DFT results

| compound | space group | case | functional | result |
|---|---|---|---|---|
| CaFe2B2 (calcium iron boride) | I4/mmm | at 2 GPa | r2SCAN meta-GGA | lattice constant a 3.629 Å; lattice constant c 9.758 Å; density 4.481 g/cm³; mean distance to the nearest neighbour 2.177 Å; mean distance from the B site to its 4 nearest neighbours 1.962 Å |
| Pb3Mg2Se5 (lead magnesium selenide) | R-3m | +1% biaxial strain in the (11-20) plane | HSE06 hybrid DFT | lattice constant a 4.167 Å; lattice constant c 52.25 Å; density 6.818 g/cm³; mean distance to the nearest neighbour 2.921 Å; shortest distance from Se to its first shell of neighbours 2.791 Å; longest distance from Se to its first shell of neighbours 3.082 Å |